First-principles data

With PBEsol, we obtain for ordered ThSi0.5Ge0.5(010) surface (space group Pmc2_1) (film 11.7 angstroms in thickness) a surface energy of 1.57 J/m².
With PBE, we obtain for orthorhombic PtSi(010) surface (space group Pnma) (film 7.2 angstroms in thickness) (remark: doubtful: it includes the strain energy of another functional's geometry) a surface energy of 1.45 J/m².
With PBE, we obtain for ordered Zn0.75Cd0.25S0.25Se0.25Te0.5 (space group Pmm2) a volume of 27.1 Å³ per atom.
Calculations on NiAg2Al5(110) surface (space group Pmm2) (film 7.0 angstroms in thickness) with EAM (force field) yield a surface energy of 1.01 J/m².
Calculations on the (0001) surface of beta-Si3N4 (space group P63/m) (7.3 Å film) with PBE+D3(BJ) yield an electron affinity of 3.97 eV. In experiments on Si3N4 (amorphous), the electron affinity is 2 eV.
With revPBE, we obtain for TiSi(010) surface (space group Cmmm) (film 6.3 angstroms in thickness) (remark: doubtful: it includes the strain energy of another functional's geometry) a surface energy of 0.97 J/m².
Calculations on a neutral Se vacancy in rock-salt PbSe (space group Fm-3m) (32-atom cell, Se-rich) with LDA (remark: doubtful: it includes the strain energy of another functional's geometry) yield a formation energy of 2.51 eV.
With r2SCAN, we obtain for SnSi2O6 (space group C222) a hole mass (harmonic mean over directions) of 1.955 m_e.
Calculations on TiZrNTe2 (space group R3m) with LDA yield a formation energy of -1.26 eV per atom.
Calculations on Te(111) surface (space group Pm-3m) (film 3.6 angstroms in thickness) with PBEsol yield a mean distance to the nearest neighbour of 2.817 Å, a distance between the film's outermost nuclei of 1.148 Å and a shortest distance between two atoms of 2.817 Å.
With r2SCAN, we obtain for ordered Cs2Sn0.5Ge0.5I3.5Cl2.5 (space group P1) a mean electron effective mass of 0.48 electron masses.
Calculations on ordered Cd0.4Hg0.4Zn0.2S(100) surface (space group Imm2) (film 6.1 angstroms in thickness) with PBEsol yield a mean distance to the nearest neighbour of 2.431 Å, a distance between the film's outermost nuclei of 4.506 Å and a shortest distance between two atoms of 2.293 Å.